First-principles data

Zr2WMoC4 (space group P2/m) | r²SCAN | mean density of states in a window of roughly ±0.4 eV centred on E$_F$ 0.295 states/eV per atom
TiNiAl$_2$(11$\bar{2}$0) slab (space group P3m1, no. 156), 9.8 Å thick | HSE | E$_{vac}$ − E$_F$ 3.62 eV
HfGe$_4$SiN$_8$ (space group R3m, no. 160), O at the N position (next to 1 Si), sublattice concentration 1/32 | vdW-DF2 (remark: doubtful: it includes the strain energy of another functional's geometry) | ΔE$_{sub}$ -3.06 eV
La$_3$Zn$_8$In$_3$ (space group C2/m, no. 12), Ga at the In position (8-fold site), sublattice concentration 1/6 | r²SCAN | mean density of states in a window of roughly ±0.4 eV centred on E$_F$ 0.480 states/eV per atom
Na2CuF4 (space group P21/c), (010) surface, 13.8 Å film | GGA-PBEsol | IP 5.31 eV
LiBa$_5$Nb$_4$O$_{15}$ (space group R$\bar{3}$m, no. 166), Sb at the Nb position (3-fold site), sublattice concentration 1/4 | r²SCAN | mean density of states in a window of roughly ±0.4 eV centred on E$_F$ 0.156 states/eV per atom
Ga$_3$Al$_2$P$_5$ (space group Imm2, no. 44) | TPSS (remark: doubtful: it includes the strain energy of another functional's geometry) | ΔH$_f$ -0.51 eV per atom
CaGa$_2$As$_2$O$_7$ (space group R32, no. 155), S at the O position (2-fold site), sublattice concentration 1/21 | r2SCAN+rVV10 | ΔE$_{sub}$ 2.57 eV
La$_3$Zn$_2$CdGa$_9$ (space group F222, no. 22) | r²SCAN | calculated density 7.019 g/cm^3 | average nearest-neighbor distance 2.681 Å | cell length a 6.201 Å | b 10.55 Å | unit-cell edge length c 18.62 Å | average bond length from Zn to its 4 closest atoms 2.565 Å
Ir3Ni (space group P4/mmm) | vdW-DF-C09 | mean density of states in a window of roughly ±0.4 eV centred on E$_F$ 1.177 states/eV per atom
Mg$_2$PtPd$_3$ (space group Cmmm, no. 65), neutral interstitial B, cell size N$_{atoms}$ = 36 | r²SCAN | max. displacement of host atoms 0.338 Å
MgTiO$_3$(100) slab (space group P$\bar{1}$, no. 2), 15.1 Å thick | GGA-PBEsol | surface energy per unit area 0.83 J m⁻²
CsHSe (space group R3m, no. 160), neutral H monovacancy, 36-site supercell, all Δμ = 0 relative to the elemental phases | SevenNet-0 (machine-learned potential) | defect formation energy 1.19 eV
Ti$_4$Co$_5$Cu (space group P4/mmm, no. 123) | r²SCAN | mean density of states in a window of roughly ±0.2 eV centred on E$_F$ 0.831 states/eV per atom
Al$_4$P$_3$As(11$\bar{2}$0) slab (space group P3m1, no. 156), 3.9 Å thick | GW (G0W0 from PBEsol) | calculated minimum vertical band gap 3.870 eV
laitakarite (Bi$_4$Se$_3$) (space group R$\bar{3}$m, no. 166), Ge at the Bi position (6-fold site), sublattice concentration 1/16 | rVV10 | ΔE$_{sub}$ 0.31 eV